Calculated properties

Q: What does ωB97X-D3(BJ) give for the gas-phase abstraction Nb((CH3)3CN)(N(CH3)2)3 + H → Nb(CH3C(CH2)(CH3)N)(N(CH3)2)3 + H2?
A: The net atomic charge of Nb in the first product by Hirshfeld partitioning is 0.78 e, the newly formed H–H bond length in the second product is 0.76 Å and the Mayer bond order of the new H-H bond in the second product is 1.00.